Calculated properties

When an isolated pair of neutral In and Hg atoms (lowest electronic state found, relative to the separate atoms) is calculated with scalar-relativistic CCSD(T) (remark: not checked against measurements), the interaction energy (2.6 Å apart) is 0.090 eV and the interaction energy (2.8 Å apart) is -0.105 eV.

We ran scalar-relativistic r2SCAN on the magnesium–phosphorus neutral-atom pair in isolation (ΔE = E<sub>pair</sub> − ΣE_atom, lowest electronic state identified) (remark: not checked against measurements) and found that its interaction energy (0.4 Å apart) is 873.6 eV, its interaction energy (0.45 Å apart) is 674.0 eV, its interaction energy (0.5 Å apart) is 521.3 eV, its interaction energy (0.6 Å apart) is 295.0 eV, its interaction energy (0.7 Å apart) is 173.3 eV and its interaction energy (0.8 Å apart) is 107.4 eV.

When an isolated pair of neutral Li and Na atoms (lowest electronic state found, relative to the separate atoms) is calculated with scalar-relativistic CCSD(T) (remark: not checked against measurements), the interaction energy (0.6 Å apart) is 78.76 eV, the interaction energy (0.7 Å apart) is 47.39 eV, the interaction energy (0.8 Å apart) is 28.91 eV, the interaction energy (0.9 Å apart) is 18.07 eV, the interaction energy (1 Å apart) is 11.66 eV and the interaction energy (1.1 Å apart) is 7.797 eV.

When the iron–cadmium neutral-atom pair in isolation (ΔE = E<sub>pair</sub> − ΣE_atom, lowest electronic state identified) is calculated with scalar-relativistic MP2 (remark: not checked against measurements), the interaction energy (0.3 Å apart) is 7987.8 eV, the interaction energy (0.35 Å apart) is 5373.2 eV, the interaction energy (0.4 Å apart) is 3743.2 eV, the interaction energy (0.45 Å apart) is 2697.2 eV, the interaction energy (0.6 Å apart) is 1052.9 eV and the interaction energy (0.7 Å apart) is 586.4 eV.

When the niobium–xenon neutral-atom pair in isolation (ΔE = E<sub>pair</sub> − ΣE_atom, lowest electronic state identified) is calculated with scalar-relativistic MP2 (remark: not checked against measurements), the interaction energy (2.4 Å apart) is 0.822 eV, the interaction energy (2.6 Å apart) is 0.171 eV, the interaction energy (2.8 Å apart) is -0.069 eV and the interaction energy (3 Å apart) is -0.135 eV.

We ran scalar-relativistic LDA on the nitrogen–iodine neutral-atom pair in isolation (ΔE = E<sub>pair</sub> − ΣE_atom, lowest electronic state identified) (remark: not checked against measurements) and found that its interaction energy (1.1 Å apart) is 39.90 eV, its interaction energy (1.2 Å apart) is 22.66 eV, its interaction energy (1.3 Å apart) is 11.82 eV, its interaction energy (1.4 Å apart) is 5.149 eV, its interaction energy (1.5 Å apart) is 1.146 eV and its interaction energy (1.6 Å apart) is -1.177 eV.

We ran scalar-relativistic PBE0 on an isolated pair of neutral H and Ir atoms (lowest electronic state found, relative to the separate atoms) (remark: not checked against measurements) and found that its interaction energy (0.3 Å apart) is 513.0 eV, its interaction energy (0.35 Å apart) is 353.0 eV and its interaction energy (0.4 Å apart) is 249.9 eV.

When the sulfur–nickel neutral-atom pair in isolation (ΔE = E<sub>pair</sub> − ΣE_atom, lowest electronic state identified) is calculated with scalar-relativistic r2SCAN (remark: not checked against measurements), the interaction energy (0.2 Å apart) is 8531.0 eV, the interaction energy (0.25 Å apart) is 5340.0 eV, the interaction energy (0.3 Å apart) is 3487.3 eV, the interaction energy (0.35 Å apart) is 2345.1 eV, the interaction energy (0.4 Å apart) is 1622.3 eV and the interaction energy (0.45 Å apart) is 1160.5 eV.

We ran scalar-relativistic ωB97M-V on the lithium–silicon neutral-atom pair in isolation (ΔE = E<sub>pair</sub> − ΣE_atom, lowest electronic state identified) (remark: not checked against measurements) and found that its interaction energy (0.05 Å apart) is 8692.0 eV, its interaction energy (0.07 Å apart) is 5574.0 eV, its interaction energy (0.1 Å apart) is 3340.0 eV, its interaction energy (0.125 Å apart) is 2353.8 eV, its interaction energy (0.15 Å apart) is 1736.1 eV and its interaction energy (0.2 Å apart) is 1044.7 eV.

When the hydrogen–neon neutral-atom pair in isolation (ΔE = E<sub>pair</sub> − ΣE_atom, lowest electronic state identified) is calculated with scalar-relativistic ωB97M-V (remark: not checked against measurements), the interaction energy (0.25 Å apart) is 168.4 eV, the interaction energy (0.3 Å apart) is 109.6 eV, the interaction energy (0.35 Å apart) is 73.25 eV, the interaction energy (0.4 Å apart) is 50.13 eV, the interaction energy (0.45 Å apart) is 35.08 eV and the interaction energy (0.5 Å apart) is 25.14 eV.

When the copper–iridium neutral-atom pair in isolation (ΔE = E<sub>pair</sub> − ΣE_atom, lowest electronic state identified) is calculated with scalar-relativistic PBE0 (remark: not checked against measurements), the interaction energy (0.35 Å apart) is 7824.6 eV, the interaction energy (0.4 Å apart) is 5295.2 eV, the interaction energy (0.45 Å apart) is 3713.8 eV, the interaction energy (0.5 Å apart) is 2670.0 eV, the interaction energy (0.6 Å apart) is 1412.1 eV and the interaction energy (0.7 Å apart) is 764.4 eV.

We ran scalar-relativistic MP2 on the beryllium–sulfur neutral-atom pair in isolation (ΔE = E<sub>pair</sub> − ΣE_atom, lowest electronic state identified) (remark: not checked against measurements) and found that its interaction energy (0.8 Å apart) is 49.15 eV, its interaction energy (0.9 Å apart) is 33.06 eV, its interaction energy (1 Å apart) is 21.15 eV, its interaction energy (1.1 Å apart) is 12.20 eV, its interaction energy (1.2 Å apart) is 5.889 eV and its interaction energy (1.3 Å apart) is 1.700 eV.

When the calcium–manganese neutral-atom pair in isolation (ΔE = E<sub>pair</sub> − ΣE_atom, lowest electronic state identified) is calculated with scalar-relativistic PBE0 (remark: not checked against measurements), the interaction energy (1.1 Å apart) is 42.10 eV, the interaction energy (1.2 Å apart) is 27.10 eV, the interaction energy (1.3 Å apart) is 17.59 eV, the interaction energy (1.4 Å apart) is 11.55 eV, the interaction energy (1.5 Å apart) is 7.614 eV and the interaction energy (1.6 Å apart) is 5.259 eV.

We ran scalar-relativistic r2SCAN on an isolated pair of neutral Al and P atoms (lowest electronic state found, relative to the separate atoms) (remark: not checked against measurements) and found that its interaction energy (0.9 Å apart) is 75.70 eV, its interaction energy (1 Å apart) is 51.31 eV, its interaction energy (1.1 Å apart) is 35.22 eV, its interaction energy (1.2 Å apart) is 23.96 eV, its interaction energy (1.3 Å apart) is 15.76 eV and its interaction energy (1.4 Å apart) is 9.766 eV.

When the silicon–cobalt neutral-atom pair in isolation (ΔE = E<sub>pair</sub> − ΣE_atom, lowest electronic state identified) is calculated with scalar-relativistic ωB97M-V (remark: not checked against measurements), the interaction energy (1.1 Å apart) is 32.25 eV, the interaction energy (1.2 Å apart) is 19.69 eV, the interaction energy (1.3 Å apart) is 11.83 eV, the interaction energy (1.4 Å apart) is 6.817 eV, the interaction energy (1.5 Å apart) is 3.270 eV and the interaction energy (1.6 Å apart) is 0.962 eV.

When a free pair of neutral osmium atoms (ΔE = E<sub>pair</sub> − ΣE_atom, lowest electronic state identified) is calculated with scalar-relativistic ωB97M-V (remark: not checked against measurements), the interaction energy (0.45 Å apart) is 7592.6 eV, the interaction energy (0.5 Å apart) is 5331.6 eV, the interaction energy (0.6 Å apart) is 2693.6 eV, the interaction energy (0.7 Å apart) is 1471.3 eV, the interaction energy (0.8 Å apart) is 838.4 eV and the interaction energy (0.9 Å apart) is 490.1 eV.

When the bromine–yttrium neutral-atom pair in isolation (ΔE = E<sub>pair</sub> − ΣE_atom, lowest electronic state identified) is calculated with scalar-relativistic r2SCAN (remark: not checked against measurements), the interaction energy (1.3 Å apart) is 56.00 eV, the interaction energy (1.4 Å apart) is 38.10 eV, the interaction energy (1.5 Å apart) is 24.74 eV, the interaction energy (1.6 Å apart) is 15.39 eV, the interaction energy (1.8 Å apart) is 4.245 eV and the interaction energy (2 Å apart) is -1.137 eV.

When the technetium–lutetium neutral-atom pair in isolation (ΔE = E<sub>pair</sub> − ΣE_atom, lowest electronic state identified) is calculated with scalar-relativistic LDA (remark: not checked against measurements), the interaction energy (0.8 Å apart) is 582.2 eV, the interaction energy (0.9 Å apart) is 340.0 eV, the interaction energy (1 Å apart) is 199.8 eV, the interaction energy (1.1 Å apart) is 118.0 eV, the interaction energy (1.2 Å apart) is 69.35 eV and the interaction energy (1.3 Å apart) is 39.75 eV.

We ran scalar-relativistic ωB97M-V on the neon–sodium neutral-atom pair in isolation (ΔE = E<sub>pair</sub> − ΣE_atom, lowest electronic state identified) (remark: not checked against measurements) and found that its interaction energy (0.1 Å apart) is 8370.0 eV, its interaction energy (0.125 Å apart) is 5876.2 eV, its interaction energy (0.15 Å apart) is 4343.4 eV, its interaction energy (0.2 Å apart) is 2629.6 eV, its interaction energy (0.25 Å apart) is 1711.4 eV and its interaction energy (0.3 Å apart) is 1147.8 eV.

We ran scalar-relativistic CCSD(T) on the magnesium–rhenium neutral-atom pair in isolation (ΔE = E<sub>pair</sub> − ΣE_atom, lowest electronic state identified) (remark: not checked against measurements; lacks spin-orbit coupling, which matters here) and found that its interaction energy (1.6 Å apart) is 10.74 eV, its interaction energy (1.8 Å apart) is 5.576 eV, its interaction energy (2 Å apart) is 2.999 eV and its interaction energy (2.2 Å apart) is 1.555 eV.

When the hafnium–platinum neutral-atom pair in isolation (ΔE = E<sub>pair</sub> − ΣE_atom, lowest electronic state identified) is calculated with scalar-relativistic PBE0 (remark: not checked against measurements), the interaction energy (1 Å apart) is 281.7 eV.

When an isolated pair of neutral Mg and Zr atoms (lowest electronic state found, relative to the separate atoms) is calculated with scalar-relativistic MP2 (remark: not checked against measurements), the interaction energy (2 Å apart) is 3.420 eV, the interaction energy (2.2 Å apart) is 1.746 eV and the interaction energy (2.6 Å apart) is 0.451 eV.

When an isolated pair of neutral Mo and Hf atoms (lowest electronic state found, relative to the separate atoms) is calculated with scalar-relativistic MP2 (remark: not checked against measurements; lacks spin-orbit coupling, which matters here; less sure, as one determinant describes the pair poorly), the interaction energy (2.2 Å apart) is -3.777 eV.

We ran scalar-relativistic ωB97M-V on an isolated pair of neutral Ga and Ta atoms (lowest electronic state found, relative to the separate atoms) (remark: not checked against measurements) and found that its interaction energy (0.35 Å apart) is 7915.2 eV, its interaction energy (0.4 Å apart) is 5339.2 eV, its interaction energy (0.45 Å apart) is 3735.9 eV, its interaction energy (0.5 Å apart) is 2683.8 eV, its interaction energy (0.6 Å apart) is 1431.6 eV and its interaction energy (0.7 Å apart) is 780.1 eV.

We ran scalar-relativistic PBE0 on the copper–lead neutral-atom pair in isolation (ΔE = E<sub>pair</sub> − ΣE_atom, lowest electronic state identified) (remark: not checked against measurements) and found that its interaction energy (0.35 Å apart) is 8320.3 eV, its interaction energy (0.4 Å apart) is 5707.7 eV, its interaction energy (0.45 Å apart) is 4040.4 eV, its interaction energy (0.5 Å apart) is 2904.5 eV, its interaction energy (0.6 Å apart) is 1532.0 eV and its interaction energy (0.7 Å apart) is 856.1 eV.

When the argon–calcium neutral-atom pair in isolation (ΔE = E<sub>pair</sub> − ΣE_atom, lowest electronic state identified) is calculated with scalar-relativistic CCSD(T) (remark: not checked against measurements), the interaction energy (0.2 Å apart) is 7099.8 eV, the interaction energy (0.25 Å apart) is 4566.2 eV, the interaction energy (0.3 Å apart) is 3076.2 eV, the interaction energy (0.35 Å apart) is 2110.8 eV, the interaction energy (0.4 Å apart) is 1501.5 eV and the interaction energy (0.45 Å apart) is 1105.5 eV.

When the nickel–molybdenum neutral-atom pair in isolation (ΔE = E<sub>pair</sub> − ΣE_atom, lowest electronic state identified) is calculated with scalar-relativistic MP2 (remark: not checked against measurements), the interaction energy (0.7 Å apart) is 542.9 eV, the interaction energy (0.8 Å apart) is 304.7 eV and the interaction energy (2.2 Å apart) is -1.090 eV.

We ran scalar-relativistic CCSD(T) on the beryllium–rubidium neutral-atom pair in isolation (ΔE = E<sub>pair</sub> − ΣE_atom, lowest electronic state identified) (remark: not checked against measurements) and found that its interaction energy (0.35 Å apart) is 935.3 eV, its interaction energy (0.4 Å apart) is 676.7 eV, its interaction energy (0.45 Å apart) is 495.9 eV, its interaction energy (0.5 Å apart) is 370.6 eV, its interaction energy (0.6 Å apart) is 220.5 eV and its interaction energy (0.7 Å apart) is 141.8 eV.

When the aluminum–niobium neutral-atom pair in isolation (ΔE = E<sub>pair</sub> − ΣE_atom, lowest electronic state identified) is calculated with scalar-relativistic CCSD(T) (remark: not checked against measurements), the interaction energy (0.8 Å apart) is 232.5 eV, the interaction energy (0.9 Å apart) is 156.1 eV, the interaction energy (1 Å apart) is 104.3 eV, the interaction energy (1.1 Å apart) is 68.23 eV, the interaction energy (1.2 Å apart) is 44.22 eV and the interaction energy (1.3 Å apart) is 28.74 eV.

When the manganese–hafnium neutral-atom pair in isolation (ΔE = E<sub>pair</sub> − ΣE_atom, lowest electronic state identified) is calculated with scalar-relativistic PBE0 (remark: not checked against measurements), the interaction energy (0.3 Å apart) is 9911.4 eV, the interaction energy (0.35 Å apart) is 6581.8 eV, the interaction energy (0.4 Å apart) is 4454.5 eV, the interaction energy (0.45 Å apart) is 3086.4 eV, the interaction energy (0.5 Å apart) is 2196.3 eV and the interaction energy (0.6 Å apart) is 1179.9 eV.

We ran scalar-relativistic ωB97M-V on the aluminum–antimony neutral-atom pair in isolation (ΔE = E<sub>pair</sub> − ΣE_atom, lowest electronic state identified) (remark: not checked against measurements) and found that its interaction energy (0.2 Å apart) is 11635.4 eV, its interaction energy (0.25 Å apart) is 7174.9 eV, its interaction energy (0.3 Å apart) is 4777.4 eV, its interaction energy (0.35 Å apart) is 3328.2 eV, its interaction energy (0.45 Å apart) is 1697.0 eV and its interaction energy (0.5 Å apart) is 1254.8 eV.

When the cobalt–zirconium neutral-atom pair in isolation (ΔE = E<sub>pair</sub> − ΣE_atom, lowest electronic state identified) is calculated with scalar-relativistic r2SCAN (remark: not checked against measurements; r2SCAN's free Co atom has a configuration that isn't the lowest in CCSD(T); r2SCAN's free Zr atom has a configuration that isn't the lowest in CCSD(T)), the interaction energy (0.9 Å apart) is 165.8 eV, the interaction energy (1 Å apart) is 96.29 eV, the interaction energy (1.1 Å apart) is 55.87 eV, the interaction energy (1.2 Å apart) is 31.49 eV, the interaction energy (1.3 Å apart) is 16.71 eV and the interaction energy (1.4 Å apart) is 7.859 eV.